| Formula | Symmetry | Functional | Remark | Energy relative to the composition-weighted average of Pt4Zn3Ga and Pt4In3Ga in their I4/mmm forms [meV/atom] |
|---|---|---|---|---|
| ordered Pt2ZnIn0.5Ga0.5 | #38 | PBEsol | doubtful: the cell and its end members may not have kept one structure | 26.6 |